Computed values

4H-silicon carbide in P63mc, complex of C on the Si site and P incorporated on the Si sublattice (C_Si–P_Si), both defects at cubic (k) sites of the Si sublattice, net magnetic moment 1 μB when the charge is 0 and 0 μB when it is -1
functional: HSE
remark: one charge is never the lowest (negative U); such values missed their lab check
emission width at 0 K (hole capture at charge -1): 0.61 eV

monoclinic HfO2 in P21/c, C on O's site next to Si on Hf's site, on the O site with 4 Hf neighbours at a mean 2.20 Å, net spin 1 μB at charge +1 and 0 μB at charge 0
functional: HISS
remark: it has rearranged away from the named sites; one charge is never the lowest (negative U); the host also self-traps holes; such values missed their lab check
emission width at 0 K (hole capture at charge 0): 0.56 eV

wurtzite gallium nitride, complex of Ge incorporated on the Ga sublattice and a Ga vacancy (Ge_Ga–V_Ga), spin magnetic moments of 1 and 0 μB in charge states -1 and -2, respectively
functional: HISS
remark: such values missed their lab check
emission width at 0 K (electron capture at charge -1): 0.46 eV
emission width at 0 K (hole capture at charge -2): 0.44 eV